DFT results

At the HSE06 ΔSCF on r2SCAN+rVV10 geometries level, a surface O atom (bonded to H and 2 Hf; 0.2 Å below the adsorbate-free surface's top heavy atom) beside reacted HCl (split into Cl (on Hf) and H (on O)) on fluorinated m-HfO2(001) with 7.6 bridging F/nm² (coverage 0.95 per nm²) (remark: its lab check passed, but had no case like this; one of several forms of this termination; the surface is metastable, as it has a lower form; other products may be lower) shows an O 1s core ionization energy (relative to the vacuum level of the surface with no adsorbate, calibrated using one experimental peak) of 537.97 eV and an O 1s CLS relative to the substrate component of 1.49 eV.
At the r2SCAN ΔSCF on r2SCAN+rVV10 geometries level, a surface O atom (bonded to Si, and to Ga of the adsorbate; 0.3 Å below the adsorbate-free surface's top heavy atom) beside the adsorbed product of the step O-GaMe2* + O3 → O-GaMe(OOOMe)* (earlier: GaMe3 binds at O-H and loses Me as CH4) on (101)-oriented α-cristobalite SiO2 with a single-silanol surface concentration of 4.9 × 10¹⁴ cm⁻² (coverage 0.61 per nm²) (remark: its lab check passed, but had no case like this; the product may have lower forms) shows an O 1s core ionization energy (relative to the vacuum level of the surface with no adsorbate, calibrated using one experimental peak) of 536.61 eV, an O 1s CLS relative to the substrate component of -1.36 eV, a ΔBE_initial(O 1s) vs. substrate peak of -0.95 eV and an O 1s XPS shift due to final-state effects, measured from the substrate's own peak of -0.41 eV.